- wurtzite AlN (P63mc), interstitial O, charge -1, spin 1/2, about Cs symmetry, nucleus: Al with 5 N at 1.92 to 2.05 Å, 2.05 Å from the atom with the most spin: PBEsol on HSE06 geometries (remark: this charge is never the stable one; the isotropic part lacks core polarization) ²⁷Al Fermi contact coupling A_iso -5.66 MHz, axial hyperfine coupling constant b of ²⁷Al with A∥ = a + 2b 4.63 MHz
- ligand exchange between HfCl4 and SiH3N(CH3)2 to give Hf(N(CH3)2)Cl3 and SiH3Cl in the gas phase: ωB97X-D3(BJ) entropy change from separated reactants to the transition state on the singlet potential energy surface at 298 K and 1 bar -183.5 J/(mol K), ZPE(TS) − ΣZPE(isolated reactants) for the singlet path 5.4 kJ mol⁻¹
- gas-phase reaction Sn(dmap)2 + H2O → Sn(OH)(dmap) + Hdmap, dmap: 1-dimethylamino-2-propoxo: PBE0-D3(BJ) (remark: not checked against measurements; the saddle lies below the separated products; the barrier from the reactants' complex may be much higher) one-step enthalpic barrier at 298 K, measured from the isolated reactants 29.4 kJ mol⁻¹, ΔS‡ (298 K, 1 bar), one step, relative to separated reactants -156 J/(mol K)
- gaseous MoO(Me-amd), name: (N,N'-dimethylacetamidinato)oxomolybdenum: ωB97M-V//ωB97X-D3(BJ) spin multiplicity of the ground state 4
- Sr2Pb3 (No. 127), r2SCAN-optimized geometry: LAK + Boltzmann transport with a constant mean free path (remark: not checked against measurements) transverse orbital magnetoresistance Δρ/ρ at Bλ = 100 T nm (averaged over three axes) 2.4 %, transverse orbital magnetoresistance Δρ/ρ at Bλ = 1000 T nm (averaged over three axes) 42 %, ordinary (orbital) longitudinal magnetoresistance averaged over three axes at a field–mean-free-path product of 100 T nm 1.1 %, ordinary (orbital) longitudinal magnetoresistance averaged over three axes at a field–mean-free-path product of 1000 T nm 15 %
- Ni2Si (Pnma), off-center B on Ni's site, the 4c Ni site whose nearest neighbor is Si at 2.29 Å: DFT-PBEsol (remark: not checked against measurements; a host atom left its site as it relaxed) relative formation energy of B (most stable site = 0) under extreme Ni-rich conditions, at which a native defect forms at no energy cost 2.96 eV, relative formation energy of B (most stable site = 0) under extreme Si-rich conditions, at which a native defect forms at no energy cost 0.00 eV, relative formation energy of B (most stable site = 0) at chemical potentials midway between the two limits 1.33 eV
- In-P bond breaking by HF(aq) in InP modeled as an In(OH)2(H2O)-PH2 cluster, explicit solvation by 3 extra H2O, etchant conc. 1 M, alternate mechanism to the lowest found, via initial addition of the new ligand to the metal: ωB97M-V/C-PCM//B3LYP-D4 (remark: this method missed its lab check; the metal has fewer neighbors than in many solids, so may react far more easily than its film; the metal may hold too few waters; ωB97M-V's barriers on metals are below measured ones) Gibbs free energy barrier at 25 °C (largest rise from the reactants or any preceding minimum) 98.5 kJ mol⁻¹
- reaction Ru(EtCp)(dmpd)* + O* → Ru(cyclo[C(CH2CH2)CHCHCHCH])(dmpd)* + OH* on Ru(10-11), dmpd: 2,4-dimethylpentadienyl: harmonic transition-state theory on RPBE//rev-vdW-DF2 log10 k_fwd (s⁻¹ per site, unit coverages) at 200 °C -1.6, log10 k_fwd (s⁻¹ per site, unit coverages) at 300 °C 0.8, log10 k_fwd (s⁻¹ per site, unit coverages) at 400 °C 2.5, 300 °C reverse rate constant per site at unit coverages, log10(k/s⁻¹) -13.2
- HZO (HfZrO4) (No. 4), Cu atom occupying a Zr lattice site, chemically ordered alloy: DFT-r2SCAN Q_Bader(Cu), q = +3 1.35 e, Q_Bader(Cu), q = +2 1.43 e, Q_Bader(Cu), q = +1 1.44 e, Q_Bader(Cu), q = -1 1.44 e, Q_Bader(Cu), q = -2 1.24 e, Q_Bader(Cu), q = -3 0.75 e
- clean (100) surface of TiN, reaction [C5H7O2]* + WF6 → F* + [C5H7O2]WF5* at a full inhibitor layer of acetylacetone (enol) (bound by Hacac → C5H7O2* + ½ H2; 3.4 per nm²), less one molecule per cell,, slab cell with a surface area of 1.78 nm²: r²SCAN+rVV10 (remark: not checked against measurements; from a constrained structure, not a true saddle) apparent barrier (transition state vs. separated reactants) -0.83 eV
- an isolated pair of neutral As and Lu atoms, lowest electronic state found, positive if the Lu end is positive: scalar-relativistic r²SCAN electric dipole moment μ(r = 1.4 Å) -0.26 D, electric dipole moment μ(r = 1.5 Å) -0.03 D, electric dipole moment μ(r = 1.6 Å) 0.95 D, electric dipole moment μ(r = 1.8 Å) 2.87 D, electric dipole moment μ(r = 2 Å) 4.64 D, electric dipole moment μ(r = 2.2 Å) 5.80 D
- reaction Mo(PhEt)2* → Mo(cyclo[C(CHCH3)CHCHCHCHCH])(PhEt)* + H* on Mo(110) precovered with 9.1 H per nm², 1.75 nm² cell, PhEt: ethylbenzene: RPBE//rev-vdW-DF2 (remark: any barrier to entering the layer is left out) energy of the activated complex relative to the reactant in the gas phase 0.98 eV
- dissociative electron ionisation of an isolated BBrI molecule into BBr⁺, atomic iodine and 2 outgoing electrons: ωB97M-V//ωB97X-D3(BJ) (remark: not checked against measurements) thermodynamic energy threshold E_thr at 0 K 11.49 eV
- amorphous Si44N62H26 (a model of SiN:H at 20 at.% H concentration), one Ar atom: r²SCAN+rVV10 (remark: not checked against measurements; the glass is a bond-switching model) binding energy at the deepest site in the host (free gas as zero, negative if bound, median across 5 cells) 0.22 eV, dissolution energy at the most favorable site including zero-point energy (referenced to the free gas, negative for binding, median across 5 cells) 0.24 eV
- gallium nitride (GaN), Sb atom occupying a Ga lattice site, spin magnetic moments of 0 and 1 μB in charge states +2 and +1, respectively: DFT-HSE06 (remark: such values missed their lab check) structural relaxation energy of the q = +2 state from the atomic positions of the q = +1 state 0.85 eV, Huang-Rhys parameter for charge state +2, from the relaxed geometry of charge state +1 15, effective phonon energy at charge +2, +2/+1 configuration coordinate 51 meV, effective phonon energy at charge +1, +2/+1 configuration coordinate 42 meV, emission FWHM at 0 K for hole capture in charge state +1 0.52 eV
- amorphous In-Zn mixed oxide with a molar In-to-Zn ratio of 1:3, In atom (bonded to 5 O at 2.07 to 2.20 Å), pristine, quenched model 1: r²SCAN with semicore states (remark: such values missed their lab check, which had only other elements; a learned potential made the glass) ¹¹⁵In quadrupolar coupling constant C_Q 204 MHz
- otherwise hydrogen-terminated 4H-SiC(000-1) surface with steps one bilayer high, reaction B(CH3)3(g) → B(CH3)2* + CH3* (dissociative adsorption; B(CH3)2 goes to the C atom and CH3 to the Si atom) at an atom of a step's edge and the lower terrace's nearest (bare Si and bare C), lateral cell area of 2.62 nm²: r²SCAN+rVV10 length of the newly formed B-C bond in the product 1.62 angstrom, length of the newly formed C-Si bond in the product 1.87 angstrom
- polar orthorhombic HfO2 (space group Pca2₁), coherent (nucleation-free) switching through Pbcm, oxygen shifting across the cation planes, (101) film, +2% biaxial strain: HSE06 on r²SCAN+rVV10 geometries calculated E_gap (at the transition state) 5.71 eV
- Ge–Ge bond-breaking reaction between water and GeH(GeH3)(SiH3)-GeH3 (a cluster representing SiGe) under aqueous conditions, +3 explicit H2O, pure H2O, direct, no adduct: ωB97M-V/SMD//B3LYP-D4 (remark: this method missed its lab check; in ωB97M-V/SMD it lies below a neighboring minimum, so is no barrier from that side) ΔG(separated reactants → TS2) for Ge–O bond cleavage with transfer of hydrogen at 25 °C 159.0 kJ mol⁻¹
- HCOOH on bare beta-Ga2O3(010), not dissociated, surface concentration 0.73E14 cm-2: RPBE-D3//r²SCAN+rVV10 (remark: the surface is metastable, as it has a lower form; at best metastable, as a reacted form is lower in r2SCAN+rVV10; a bond of the surface opens) adsorption energy E_ads (negative = exothermic) -1.57 eV
- OH-terminated α-Al2O3(0001) with 15.3 bridging OH nm⁻², band of the bend of OH bonded to two Al (mixed with the bend of OH bonded to two Al and Hf; the lower in wavenumber of 2 such; one mode per cell) at the reacting site after the step O-H* + HfCl4 → O-HfCl3* + HCl, A_cell = 1.4 nm²: r²SCAN+rVV10 (remark: not checked against measurements; the product may have lower forms) per-cell infrared absorption intensity for light polarized normal to the surface 19 km/mol
- amorphous TiO2 with 4.1 OH per nm², dichlorobis(cyclopentadienyl)hafnium adsorbed, 1.46 nm² cell, gas at 10 Pa: transition-state theory on HSE06-D3(BJ)//r²SCAN+rVV10 (remark: not checked against measurements; one patch of a glass that a learned potential made) lg θ_eq for molecular adsorption at 250 °C, with no reactions considered -0.4
- CoCp(CO)2 adsorbed on bare RuAl(110), coverage 1.00 per nm², intact: r²SCAN+rVV10 largest-magnitude change in C-C bond length on adsorption (signed) 0.018 angstrom
- gaseous B(CH2SiMe3)Cl2⁺, doublet, cation of: dichloro(trimethylsilylmethyl)borane: ωB97X-D3(BJ) zero-point energy E_ZP 3.883 eV
- AP-stacked bilayer PtSe2 along the sliding path from AbC AcB to AbC BaC, ε_xx = ε_yy = +2%, atomic planes listed from the bottom, A/B/C for anions and a/b/c for cations: rev-vdW-DF2 (remark: not checked against measurements; sensitive to the choice of valence shells) interlayer BE 22.94 meV/Å^2, activation energy for interlayer sliding 33.30 meV per unit cell, interlayer sliding barrier per unit area 2.681 meV/Å^2, ideal interlayer shear strength 620 MPa
- H scission step SiH3OC(CH3)(CHC(CH3)(O))* → SiH2OC(CH3)(CHC(CH3)(O))* + H* on the (111) facet of Pt: harmonic transition-state theory on r²SCAN+rVV10//rev-vdW-DF2 (remark: the same calculation in rev-vdW-DF2 missed its lab check on barriers; it probably has a faster way to split; the saddle is mainly another motion than the bond's breaking) 300 °C reverse rate constant per site at unit coverages, log10(k/s⁻¹) -5.5, log10 of the reaction probability per incident gas molecule at 300 °C 0.0
- rock salt Al0.67Sc0.33N with Ge on 6.25% of the cation sites and compensating vacancies on 2.08% of the cation sites, stress-free, one quasi-random Al28Sc16Ge3N48 cell: r²SCAN+rVV10 (remark: not checked against measurements) a-axis length 4.221 angstrom
- Cu3Mg surface alloy on Cu(111), confined to the top layer: RPBE (remark: the added element's arrangement is assumed) work function φ 3.83 eV
- conversion of gaseous Ta((CH3)3CN)(N(CH3)2)3 and H2O into gaseous Ta((CH3)3CNH)(N(CH3)2)3(OH) via addition: PBE0-D3(BJ)//ωB97X-D3(BJ) (remark: not checked against measurements) H(products) − H(reactants) at 298 K -85.8 kJ mol⁻¹
- Si substituting for Ir at the metastable form of the coincidence interface of IrAl(110) with O-terminated α-quartz SiO2(0001), area per solute 1.27 nm², supercell with 10:6 surface cells, rotation angle 0°, in-plane strains in SiO2 of 1.4% and -0.6%: DFT-r2SCAN (remark: not checked against measurements; an idealized interface, with no sites tried inside the SiO2; the partner has distorted; the clean interface may be only metastable; the host has moments that may be an artifact) energy change on moving the solute from a substitutional site in bulk IrAl to the most stable segregation site -6.20 eV
- normal spinel magnesium aluminate, Cu atom occupying an Al lattice site: G₀W₀@r²SCAN + r²SCAN relaxation energies (remark: less sure for a partly filled d or f shell; the host's gap may be too narrow; not converged with the cell's size; not checked against measurements) (−1/−2) thermodynamic transition level above the valence band edge 6.87 eV
- two-atom system of uncharged Ni and Os in free space, pair energy minus the sum of the isolated-atom energies, lowest state found: scalar-relativistic LDA (remark: not checked against measurements) interatomic potential at 0.8 Å 406.4 eV, interatomic potential at 0.9 Å 234.5 eV